DFT results

amorphous indium gallium oxide with an atomic In:Ga ratio of 1:1, O atom (neighbours Ga at 1.84 Å (which has 4 O), Ga at 2.01 Å (5 O), In at 2.08 Å (6 O); 2.77 Å from the defect) at an O vacancy (charge +2; the missing O was bonded to 2 In and 1 Ga; nearest metals In at 2.1 Å, In at 2.4 Å, Ga at 2.6 Å, Ga at 3.6 Å and In at 3.7 Å) by r²SCAN (remark: such values missed their lab check; a learned potential made the glass; includes a lasting rearrangement of the glass) => C_Q(¹⁷O) -3.04 MHz, asymmetry parameter of the nuclear quadrupole interaction 0.62
amorphous mixed oxide of indium, gallium and zinc in the atomic proportions 3:1:1, O atom (bonded to 1 In and 2 Ga; 1.79 Å from the defect) at interstitial H (charge +1; as a hydroxyl; nearest metals In at 2.6 Å, In at 2.7 Å, In at 2.8 Å, Ga at 2.8 Å and In at 3.0 Å) by HSE06 on r²SCAN geometries (remark: such values missed their lab check; a learned potential made the glass) => C_Q(¹⁷O) 3.44 MHz
reduced-density amorphous InGaZnO4 (ρ = 5.53 g cm⁻³), O atom (bonded to 2 In, 1 Ga and 1 Zn; 3.34 Å from the defect) at interstitial H (charge -1; as a hydroxyl; nearest metals In at 2.6 Å, Ga at 2.6 Å, Ga at 3.1 Å, In at 3.3 Å and Ga at 3.4 Å) by r²SCAN (remark: such values missed their lab check; a learned potential made the glass; metals trap two of the electrons, and in HSE06 such forms are almost never as stable as charge +1; the sign means little, as η is near 1) => C_Q(¹⁷O) -2.63 MHz, asymmetry parameter of the nuclear quadrupole interaction 0.97
amorphous mixed oxide of indium, gallium and zinc in the atomic proportions 1:4:1, O atom (bonded to 1 In and 2 Ga; to 1 In and 3 Ga without the defect; 2.64 Å from the defect) at an O vacancy holding two H (charge +2; as one H on metal and a hydroxyl; the missing O was bonded to 3 Ga; nearest metals Ga at 1.8 Å, Ga at 2.4 Å, Ga at 2.8 Å, Ga at 2.9 Å and Ga at 3.1 Å) by HSE06 on r²SCAN geometries (remark: such values missed their lab check; a learned potential made the glass) => C_Q(¹⁷O) 3.69 MHz
amorphous In-Zn oxide (In:Zn = 1:1), O atom (bonded to 2 In and 1 Zn at 1.91 to 2.05 Å), defect-free, quenched sample 1 by LAK on r²SCAN geometries (remark: such values missed their lab check; a learned potential made the glass) => C_Q(¹⁷O) 4.75 MHz
amorphous indium zinc oxide with an atomic In:Zn ratio of 1:3, O atom (bonded to 1 In and 3 Zn; 3.27 Å from the defect) at an O vacancy (charge +2; the missing O was bonded to 3 In and 1 Zn; nearest metals Zn at 1.7 Å, In at 2.6 Å, In at 2.7 Å, In at 2.8 Å and Zn at 3.2 Å) by LAK on r²SCAN geometries (remark: such values missed their lab check; a learned potential made the glass; includes a lasting rearrangement of the glass) => C_Q(¹⁷O) -2.34 MHz
amorphous In-Ga-Zn oxide (In:Ga:Zn = 10:1:1), O atom (bonded to 3 In at 2.09 to 2.14 Å), defect-free, quenched sample 3 by LAK on r²SCAN geometries (remark: such values missed their lab check; a learned potential made the glass) => C_Q(¹⁷O) 4.52 MHz
amorphous mixed oxide of indium, gallium and zinc in the atomic proportions 3:2:1, O atom (bonded to 1 In and 2 Ga; to 1 In, 2 Ga and 1 Zn without the defect; 3.16 Å from the defect) at interstitial H (charge -1; as a hydroxyl; nearest metals Zn at 2.5 Å, Ga at 2.5 Å, In at 2.7 Å, In at 2.8 Å and Ga at 3.0 Å) by r²SCAN (remark: such values missed their lab check; a learned potential made the glass; metals trap two of the electrons, and in HSE06 such forms are almost never as stable as charge +1) => C_Q(¹⁷O) 5.17 MHz, asymmetry parameter of the nuclear quadrupole interaction 0.30
amorphous mixed oxide of indium, gallium and zinc in the atomic proportions 1:1:2, O atom (bonded to 2 In and 1 Ga; 2.67 Å from the defect) at an O vacancy holding two H (charge 0; as two H on metals; the missing O was bonded to 3 In and 1 Zn; nearest metals In at 2.1 Å, Zn at 2.3 Å, In at 2.5 Å, In at 2.6 Å and Zn at 3.4 Å) by HSE06 on r²SCAN geometries (remark: such values missed their lab check; a learned potential made the glass; includes a lasting rearrangement of the glass) => C_Q(¹⁷O) 5.42 MHz
amorphous gallium zinc oxide with an atomic Ga:Zn ratio of 2:1, O atom (bonded to 3 Ga at 1.89 to 1.96 Å), defect-free, quenched sample 2 by LAK on r²SCAN geometries (remark: such values missed their lab check; a learned potential made the glass) => C_Q(¹⁷O) 4.16 MHz
amorphous In-Ga oxide (In:Ga = 3:1), O atom (bonded to 2 In and 1 Ga; 1.77 Å from the defect) at interstitial H (charge -1; as a hydroxyl; nearest metals In at 2.6 Å, In at 2.8 Å, In at 2.8 Å, In at 2.9 Å and Ga at 3.0 Å) by r²SCAN (remark: such values missed their lab check; a learned potential made the glass; the structure isn't a minimum in HSE06; it may ionize in a larger cell; metals trap two of the electrons, and in HSE06 such forms are almost never as stable as charge +1; includes a lasting rearrangement of the glass) => C_Q(¹⁷O) 4.98 MHz, asymmetry parameter of the nuclear quadrupole interaction 0.32
Ga2O3 in the amorphous phase, O atom (bonded to 3 Ga; 3.16 Å from the defect) at an O vacancy holding one H (charge +1; as H on metal; the missing O was bonded to 3 Ga; nearest metals Ga at 1.7 Å, Ga at 1.9 Å, Ga at 2.5 Å, Ga at 3.1 Å and Ga at 3.5 Å) by HSE06 on r²SCAN geometries (remark: such values missed their lab check; a learned potential made the glass) => C_Q(¹⁷O) 6.20 MHz
amorphous mixed oxide of indium, gallium and zinc in the atomic proportions 3:1:2, O atom (bonded to 2 In and 1 Ga at 1.85 to 2.06 Å), defect-free, quenched sample 5 by r²SCAN with semicore states (remark: such values missed their lab check; a learned potential made the glass) => C_Q(¹⁷O) 5.90 MHz
amorphous In-Ga-Zn oxide (In:Ga:Zn = 2:1:3), O atom (bonded to 1 In, 1 Ga and 1 Zn; 3.82 Å from the defect) at an O vacancy (charge 0; the missing O was bonded to 1 In and 2 Zn; nearest metals In at 1.2 Å, Zn at 2.3 Å, Zn at 2.4 Å, In at 3.0 Å and Zn at 3.1 Å) by LAK on r²SCAN geometries (remark: such values missed their lab check; a learned potential made the glass; includes a lasting rearrangement of the glass) => C_Q(¹⁷O) 4.47 MHz
amorphous In-Ga-Zn oxide (In:Ga:Zn = 5:1:3), O atom (bonded to 2 In, 1 Ga and 1 Zn; 3.88 Å from the defect) at interstitial H (charge +1; as a hydroxyl; nearest metals In at 2.6 Å, Zn at 2.6 Å, In at 2.6 Å, In at 2.6 Å and In at 2.7 Å) by LAK on r²SCAN geometries (remark: such values missed their lab check; a learned potential made the glass) => C_Q(¹⁷O) 1.71 MHz
amorphous gallium zinc oxide with an atomic Ga:Zn ratio of 1:1, O atom (bonded to 1 Ga and 2 Zn; 2.88 Å from the defect) at an O vacancy holding two H (charge 0; as two H on metals; the missing O was bonded to 2 Ga and 2 Zn; nearest metals Ga at 1.9 Å, Zn at 2.3 Å, Zn at 2.7 Å, Zn at 3.0 Å and Ga at 3.0 Å) by r²SCAN (remark: such values missed their lab check; a learned potential made the glass) => C_Q(¹⁷O) 4.49 MHz, asymmetry parameter of the nuclear quadrupole interaction 0.50
amorphous In-Ga-Zn oxide (In:Ga:Zn = 2:1:1), O atom (bonded to 1 In, 1 Ga and 1 Zn at 1.81 to 2.05 Å), defect-free, quenched sample 1 by r²SCAN (remark: such values missed their lab check; a learned potential made the glass) => C_Q(¹⁷O) 5.44 MHz, asymmetry parameter of the nuclear quadrupole interaction 0.49
amorphous indium zinc oxide with an atomic In:Zn ratio of 5:1, O atom (bonded to 4 In; 2.67 Å from the defect) at interstitial H (charge -1; as H on metal; nearest metals In at 2.0 Å, In at 2.0 Å, In at 2.7 Å, In at 3.1 Å and In at 3.2 Å) by r²SCAN (remark: such values missed their lab check; a learned potential made the glass; usually not the lowest form at this charge; includes a lasting rearrangement of the glass) => C_Q(¹⁷O) 3.04 MHz, asymmetry parameter of the nuclear quadrupole interaction 0.42
amorphous gallium zinc oxide with an atomic Ga:Zn ratio of 5:1, O atom (bonded to 3 Ga; 2.41 Å from the defect) at an O vacancy holding one H (charge -1; as H on metal; the missing O was bonded to 3 Ga; nearest metals Ga at 1.6 Å, Ga at 1.8 Å, Ga at 2.1 Å, Ga at 3.4 Å and Ga at 3.4 Å) by r²SCAN (remark: such values missed their lab check; a learned potential made the glass; metals trap two of the electrons, and in HSE06 such forms are almost never as stable as charge +1) => C_Q(¹⁷O) 4.19 MHz, asymmetry parameter of the nuclear quadrupole interaction 0.63
amorphous mixed oxide of indium, gallium and zinc in the atomic proportions 1:2:1, O atom (bonded to 2 Ga and 2 Zn; 2.99 Å from the defect) at interstitial H (charge -1; as a hydroxyl; nearest metals Ga at 2.5 Å, Ga at 2.6 Å, Ga at 2.9 Å, Ga at 3.0 Å and Zn at 3.2 Å) by LAK on r²SCAN geometries (remark: such values missed their lab check; a learned potential made the glass; metals trap two of the electrons, and in HSE06 such forms are almost never as stable as charge +1) => C_Q(¹⁷O) 3.01 MHz
amorphous indium gallium oxide with an atomic In:Ga ratio of 2:1, O atom (bonded to 2 In and 2 Ga; 3.61 Å from the defect) at interstitial H (charge -1; as a hydroxyl; nearest metals Ga at 2.3 Å, In at 2.6 Å, Ga at 2.7 Å, In at 3.0 Å and Ga at 3.5 Å) by HSE06 on r²SCAN geometries (remark: such values missed their lab check; a learned potential made the glass; it may ionize in a larger cell; metals trap two of the electrons, and in HSE06 such forms are almost never as stable as charge +1; includes a lasting rearrangement of the glass) => C_Q(¹⁷O) -3.75 MHz
In2O3 in the amorphous phase, O atom (bonded to 4 In; 3.91 Å from the defect) at an O vacancy (charge 0; the missing O was bonded to 3 In; nearest metals In at 1.8 Å, In at 1.8 Å, In at 2.5 Å, In at 3.4 Å and In at 3.7 Å) by r²SCAN (remark: such values missed their lab check; a learned potential made the glass) => C_Q(¹⁷O) -1.84 MHz, asymmetry parameter of the nuclear quadrupole interaction 0.64
amorphous mixed oxide of indium, gallium and zinc in the atomic proportions 4:1:1, O atom (bonded to 2 In and 2 Zn; 3.49 Å from the defect) at an O vacancy holding one H (charge +1; as H on metal; the missing O was bonded to 4 In; nearest metals In at 2.0 Å, In at 2.1 Å, In at 2.2 Å, In at 2.8 Å and In at 3.7 Å) by r²SCAN (remark: such values missed their lab check; a learned potential made the glass) => C_Q(¹⁷O) -3.11 MHz, asymmetry parameter of the nuclear quadrupole interaction 0.03
amorphous mixed oxide of indium, gallium and zinc in the atomic proportions 1:3:2, O atom (bonded to 2 In and 1 Ga; 2.96 Å from the defect) at interstitial H (charge -1; as a hydroxyl; nearest metals Ga at 2.4 Å, Ga at 2.5 Å, Ga at 2.5 Å, Ga at 2.7 Å and In at 3.3 Å) by r²SCAN (remark: such values missed their lab check; a learned potential made the glass; it may ionize in a larger cell; metals trap two of the electrons, and in HSE06 such forms are almost never as stable as charge +1) => C_Q(¹⁷O) 4.94 MHz, asymmetry parameter of the nuclear quadrupole interaction 0.56